DFT results

With DFT-PBEsol, we obtain for monoclinic HfO2 ((001) in-plane biaxial strain of +1.2%) an effective mass of electrons of 1.32 mₑ.
Calculations on ordered GeSe0.75Te0.25 (space group Pm) with r²SCAN+rVV10 yield an effective mass of electrons of 0.29 mₑ.
Calculations on NaLiTaNbO6 (space group R3) with DFT-PBE (remark: doubtful) yield an effective mass of electrons of 1.16 mₑ.
With DFT-PBEsol, we obtain for Ba3B2N4 (space group P212121) ((001) in-plane biaxial strain of +1.6%) (remark: doubtful) an effective mass of electrons of 2.47 mₑ.
Calculations on Sc2GeSiO7 (space group Cm) with DFT-PBEsol yield an effective mass of electrons of 2.20 mₑ.
With DFT-PBE, we obtain for pre-perovskite PbTiO3 (space group I4/m) (+2% uniaxial strain along [001], other dimensions held) an effective mass of electrons of 1.07 mₑ.
Calculations on CdZnBr4 (space group P2/m) with GLLB-SC yield an effective mass of electrons of 0.31 mₑ.
With DFT (r2SCAN), we obtain for an isolated sheet of Ga4TeSe2S an effective mass of electrons of 0.23 mₑ.
With DFT-PBE, we obtain for an isolated sheet of Bi3SbS3Te3 (biaxially strained in plane by -1%) an effective mass of electrons of 0.12 mₑ.
Calculations on SrCa2F6 (space group I4/mmm) (+2% biaxial strain in the (001) plane) with DFT (LDA) yield an effective mass of electrons of 0.55 mₑ.
With DFT-PBE, we obtain for GaAl3As3Sb (space group Ima2) (remark: doubtful: the result may have an error that comes from the set-up or the analysis) an effective mass of electrons of 0.11 mₑ.
With DFT-PBE, we obtain for Ba2ScNbO6 (space group Pmm2) ((010) in-plane biaxial strain of -1.2%) (remark: doubtful) an effective mass of electrons of 0.82 mₑ.
With DFT-PBE, we obtain for an isolated sheet of BiInSb4Te9 (biaxially strained in plane by -0.8%) an effective mass of electrons of 0.54 mₑ.
Calculations on ZnSn3O4 (space group P4mm) with r²SCAN+D3(BJ) yield an effective mass of electrons of 0.50 mₑ.
With DFT-PBE, we obtain for SnCO4 (space group C2) an effective mass of electrons of 0.69 mₑ.
With PBE+D3(BJ), we obtain for Ga4Te2SeS (space group P3m1) (remark: doubtful: the gap is so narrow that the bands may be inverted) an effective mass of electrons of 0.11 mₑ.